Calculated properties

acid hydrolysis of the Mo–O bond in the MoO$_{3}$ cluster model MoO$_{2}$(OH)-OMoO$_{2}$OH by aqueous H$_{3}$O⁺, 2 more waters included explicitly, 1 mol dm⁻³ etchant, proceeds by hydrolysis by ωB97M-V/C-PCM//B3LYP-D4 (remark: this method missed its lab check; the change with temperature is unreliable; the metal has fewer neighbors than in many solids, so may react far more easily than its film; the metal may hold too few waters; ωB97M-V's barriers on metals are below measured ones; forms with a further bridge, which can be much lower, were left out) → log10 of the Eyring rate per bond in s⁻¹ (80 °C, 1 mol/L of etchant) 6.5, log10 of the Eyring rate per bond in s⁻¹ (160 °C, 1 mol/L of etchant) 6.0
the aqueous cleavage of the Si-O bond of SiH3-OH by acid hydrolysis with H3O⁺, 3 further explicit waters, etchant at 1 mol/L, associative path by r2SCAN-D4/SMD//B3LYP-D4 (remark: this method missed its lab check; the change with temperature is unreliable; probably too high, as the hydronium must stay beside the bond) → log10 of the Eyring rate per bond in s⁻¹ (80 °C, 1 mol/L of etchant) 4.6, log10 of the Eyring rate per bond in s⁻¹ (160 °C, 1 mol/L of etchant) 4.8